Computed values

Task: estimate the DFT-PBEsol result for ScTa2Ru3 [P4/mmm, tetragonal].
Answer: V/N 15.6 Å³ per atom

Task: estimate the TASK result for SnZnSe2 [P63mc, hexagonal].
Answer: calculated smallest direct gap 2.089 eV

Task: estimate the PET-OMat-S (machine-learned potential) result for ordered InP0.25As0.5Sb0.25 [P-4m2, tetragonal].
Answer: lowest zone-center optical phonon frequency (negative if imaginary) 39.35 cm⁻¹

Task: estimate the DFT-HSE06 result for ordered MnS0.25Se0.25Te0.5 [R3m, rhombohedral] (at the lattice parameters of Zn4SSeTe2).
Answer: maximum local spin moment 4.559 Bohr magnetons